DFT results

r2SCAN+rVV10 with PBEsol's Born charges and ε∞ run on rutile TiO2 with 1 Pb for Ti and 2 Ta for Ti in 16 formula units, lowest arrangement found, stress-free, space group P1, the ideal rutile cell's axes a ≤ b, single domain at 0 K and fixed strain (remark: this method missed its lab check; the rutile cell can't hold a distortion that may lower it; the cell is polar, so this may be a frozen ferroelectric's response; the gap is narrow, which makes responses unsure; undoped rutile TiO2 comes out much too soft) finished: large-signal ε_r (E ∥ c, ±1 MV/cm) = 276, induced polarization P_ind at E = 1 MV/cm (along c, stiffer polarity) = 20.73 μC/cm², charged energy density at 1 MV/cm along c, in the less polarisable sense = 9.30 J/cm³, P(1 MV/cm) − P(0) along c in the softer sense = 28.01 μC/cm², capacitive energy density at a c-axis field of 1 MV/cm (dielectrically softer polarity) = 13.80 J/cm³